Simulation summary

rev-vdW-DF2 predicts that the reaction Mo(CH2CHCH2)Cp(CO)2* → Mo(CH2CCH2)Cp(CO)2* + H* on Mo(321) precovered with 1.8 CH2CHCH2 per nm² (supercell area of 1.67 nm²) (remark: this method missed its lab check on clean surfaces' barriers; the layer rearranges into a higher form than its reference, and a lower one may exist; an adsorbate's ring lies on the surface, and has nearly left its metal; the search may have missed a lower arrangement of the layer) has an activation barrier relative to the adsorbed reactant of 1.01 eV.

r²SCAN+rVV10//rev-vdW-DF2 gives CH$_3$OH* → CH$_2$OH* + H* on Al/Ru-terminated RuAl(110) (remark: the same calculation in rev-vdW-DF2 missed its lab check; the slab's lower magnetic state isn't used) an activation barrier relative to the adsorbed reactant of 0.62 eV and an E$_{TS}$ − E(gas-phase reactant) of -0.20 eV.

optB88-vdW//rev-vdW-DF2 predicts that the reaction AlH3(N(CH3)3)* → AlH2(N(CH3)3)* + H* on Al/Co-terminated CoAl(110) precovered with 14.3 Al per nm² (supercell area of 0.91 nm²) (remark: the same calculation in rev-vdW-DF2 missed its lab check on clean surfaces' barriers; the barrier may be too high, as the path starts above the reactants' lowest state) has an activation barrier relative to the adsorbed reactant of 0.50 eV, an E$_{TS}$ − E(gas-phase reactant) of -1.24 eV and a change in apparent activation energy relative to the clean surface, both measured from the gas phase of 2.00 eV.

r²SCAN+rVV10//rev-vdW-DF2 gives CF$_4$* → CF$_3$* + F* on W(110) (remark: the same calculation in rev-vdW-DF2 missed its lab check) an activation barrier relative to the adsorbed reactant of 1.26 eV and an E$_{TS}$ − E(gas-phase reactant) of 1.05 eV.

optB88-vdW//rev-vdW-DF2 gives the reaction Ru(PhEt)(chd)* → Ru(cyclo[C(CH2CH2)CHCHCHCHCH])(chd)* + H* on Ru(10-15) precovered with 5.9 O per nm² (1.69 nm² cell, PhEt: ethylbenzene, chd: 1,3-cyclohexadiene) (remark: the same calculation in rev-vdW-DF2 missed its lab check on clean surfaces' barriers; a bond is so stretched that an adsorbate may be little more than its pieces; the layer rearranges into a higher form than its reference, and a lower one may exist; the search may have missed a lower arrangement of the layer) an activation barrier relative to the adsorbed reactant of 0.75 eV.

RPBE//rev-vdW-DF2 predicts that acetylacetonate loss Rh(acac)(CO)$_2$* → Rh(CO)$_2$* + acac* over Rh(111) carrying a preadsorbed Al layer of 11.4 per nm² (1.57 nm² cell, acac: acetylacetonate) (remark: the surface itself rearranges; a bond is so stretched that an adsorbate may be little more than its pieces; it may split as it lands; the layer has a lower arrangement that the search missed; the barrier may be far too high, as the path may not begin at the reactant's lowest pose; the layer rearranges into a higher form than its reference, and a lower one may exist; the search may have missed a lower arrangement of the layer) has an activation barrier relative to the adsorbed reactant of 0.52 eV.

RPBE//rev-vdW-DF2 gives CH$_3$NH$_2$* → CH$_2$NH$_2$* + H* over the clean Al-terminated D023-ZrAl$_3$(110) surface an activation barrier relative to the adsorbed reactant of 1.65 eV and an E$_{TS}$ − E(gas-phase reactant) of 0.98 eV.

r²SCAN+rVV10//rev-vdW-DF2 gives the reaction IrO(chd)* → Ir(chd)* + O* on Ir(100) (chd: 1,3-cyclohexadiene) (remark: the same calculation in rev-vdW-DF2 missed its lab check) an activation barrier relative to the adsorbed reactant of 0.62 eV.

RPBE//rev-vdW-DF2 predicts that the reaction Cu(iPr-amd)* → Cu* + iPr-amd* on Al/Cu-terminated θ-CuAl2(101) (iPr-amd: N,N'-diisopropylacetamidinate) (remark: the saddle has no imaginary mode on a rigid slab) has an activation barrier relative to the adsorbed reactant of 0.43 eV and an E$_{TS}$ − E(gas-phase reactant) of -2.23 eV.

r²SCAN+rVV10//rev-vdW-DF2 predicts that *Al(C2H5)Cl2 → *AlCl2 + *C2H5 on the Al-terminated (100) facet of NiAl (remark: the same calculation in rev-vdW-DF2 missed its lab check) has an activation barrier relative to the adsorbed reactant of 0.59 eV and an E$_{TS}$ − E(gas-phase reactant) of -2.20 eV.

optB88-vdW//rev-vdW-DF2 predicts that the decomposition of adsorbed SiHBr$_2$ to adsorbed SiBr$_2$ and adsorbed H on silicon-terminated HfSi(210) (indexed with b < c < a) (remark: the same calculation in rev-vdW-DF2 missed its lab check) has an activation barrier relative to the adsorbed reactant of 0.97 eV.

RPBE//rev-vdW-DF2 predicts that the reaction Ni(tmeda)Cl2* → Ni(tmeda)Cl* + Cl* on Ni/Si-terminated NiSi(111) precovered with 3.9 I per nm² (1.54 nm² cell, tmeda: tetramethylethylenediamine) (remark: may be bound too weakly, as this method favours another spin; the reactant is unbound in this method, so this means little) has an activation barrier relative to the adsorbed reactant of 0.26 eV.

RPBE//rev-vdW-DF2 predicts that the reaction AlH(CH$_3$)$_2$* → AlH(CH$_3$)* + CH$_3$* on Al/Ir-terminated IrAl(110) precovered with 9.8 F per nm² (supercell area of 1.02 nm²) (remark: the surface itself rearranges; the layer rearranges into a higher form than its reference, and a lower one may exist; an adsorbed state may be short-lived; it may split as it lands; the layer has a lower arrangement that the search missed; the saddle has no imaginary mode on a rigid slab; the search may have missed a lower arrangement of the layer; may include a further rebuilding of the surface) has an activation barrier relative to the adsorbed reactant of 0.33 eV.

RPBE//rev-vdW-DF2 gives the reaction Mo(C6H6)* → Mo(cyclo[CCHCHCHCHCH])* + H* on Si-terminated Mo3Si(110) precovered with 17.7 Si per nm² (1.35 nm² cell) (remark: the barrier may be far too high, as the path may not begin at the reactant's lowest pose; the surface itself rearranges; the search may have missed a lower arrangement of the layer; the barrier may be too low, as DFT didn't follow the whole path) an activation barrier relative to the adsorbed reactant of 1.39 eV.

rev-vdW-DF2 predicts that Hf(NH$_3$)Br$_2$* → Hf(HBr)(NH$_2$)Br* on Hf/N-terminated HfN(100) (remark: this method missed its lab check; only an estimate, as no saddle converged) has an activation barrier relative to the adsorbed reactant of 1.60 eV.

rev-vdW-DF2 gives the reaction TaH(NH2)Cp2* → Ta(NH2)Cp2* + H* on N-terminated ε-TaN(10-11) (remark: this method missed its lab check; an adsorbate's ring lies on the surface, and has nearly left its metal) an activation barrier relative to the adsorbed reactant of 0.86 eV.